Calculated properties

According to PBEsol, Ag at the Ir(111)/α-quartz SiO2(0001) coincidence interface with O-terminated SiO2 (areal solute density 1/0.83 nm⁻², commensurate 13:4 surface cells, θ = 13.9°, ε(SiO2) = -0.4%, -0.4%) (remark: the same calculation in r2SCAN missed its lab check; an idealized interface, with no sites tried inside the SiO2; the partner has distorted; the fracture surfaces are metastable; the bare oxygen-rich face may have a lower form) has a solute-induced change in the work of separation per solute atom in the Rice-Wang model, solute on the Ir side after fracture (negative = embrittling) of 0.30 eV. At the RPBE level, La solute at the Σ9(221)[1-10] STGB in bcc Mo (A = 0.89 nm² per solute) (remark: only its sign in r2SCAN was checked against measurements) shows a ΔW_sep per solute atom (Rice-Wang), solute at the most stable site of either fracture surface, negative for embrittlement of -2.01 eV. According to PBEsol, interfacial Fe in the Ru(0001)/Ti-TiN(111) coincidence interface (Ti-terminated TiN) (areal solute density 1/1.01 nm⁻², commensurate 16:13 surface cells, θ = 13.9°, ε(TiN) = 0.3%, 0.3%) (remark: the same calculation in r2SCAN missed its lab check; an idealized interface, with no sites tried inside the TiN; the conductor would break within itself first) has a Rice-Wang strengthening energy per solute atom (positive = strengthening, negative = embrittling), solute remaining on the TiN surface of 1.07 eV. According to r²SCAN, Ag replacing Co at the coincident-site interface formed by Si-terminated CoSi2(111) and Ta-terminated WC-type TaN(0001) (areal solute density 1/0.86 nm⁻², commensurate 7:12 surface cells, θ = 10.9°, ε(TaN) = -2.2%, -2.2%) (remark: this method missed its lab check; an idealized interface, with no sites tried inside the TaN; the conductor would break within itself first) has a Rice-Wang strengthening energy per solute atom (positive = strengthening, negative = embrittling), solute remaining on the TaN surface of -1.05 eV and a ΔW_sep/A, solute on the TaN fracture surface of -0.20 J/m². At the RPBE level, O-doped Σ5 (001) twist grain boundary in fcc Al (A = 0.80 nm² per solute) (remark: only its sign in r2SCAN was checked against measurements) shows a solute-induced change in the work of separation per solute atom in the Rice-Wang model, solute staying where cleavage leaves it (negative = embrittling) of 0.11 eV. According to r²SCAN, Pd-segregated Cu(111)/3C-SiC(-1-1-1) coincidence interface, C-terminated (areal solute density 1/0.72 nm⁻², commensurate 13:9 surface cells, θ = 13.9°, ε(SiC) = -1.4%, -1.4%) (remark: this method missed its lab check; an idealized interface, with no sites tried inside the SiC) has a solute-induced change in the work of separation per solute atom in the Rice-Wang model, solute on the Cu side after fracture (negative = embrittling) of -0.20 eV and a change in the Griffith work of interfacial separation due to the solute (solute on the Cu fracture surface) of -0.04 J/m². At the r²SCAN level, Ti occupying Al sites at the coincidence-lattice interface of Al3Sc(111) against Ta-terminated TaN(0001) (WC structure) (areal solute density 1/0.87 nm⁻², commensurate 1:4 surface cells, θ = 0°, ε(TaN) = -1.6%, -1.6%) (remark: this method missed its lab check; an idealized interface, with no sites tried inside the TaN; the host has moments that may be an artifact; the conductor would break within itself first) shows a Rice-Wang strengthening energy per solute atom (positive = strengthening, negative = embrittling), solute remaining on the TaN surface of 0.23 eV and a ΔW_sep/A, solute on the TaN fracture surface of 0.04 J/m². According to RPBE, F interstitial at the (11-21) twin boundary in WC-type TaN (A = 0.66 nm² per solute) (remark: not checked against measurements) has a ΔW_sep per solute atom (Rice-Wang), solute at the most stable site of either fracture surface, negative for embrittlement of -5.27 eV.